| compound | space group | method | volume [Å³/atom] |
|---|---|---|---|
| Cd4ZnSSe4 | Imm2 | MACE-MPA-0 (machine-learned potential) | 28 |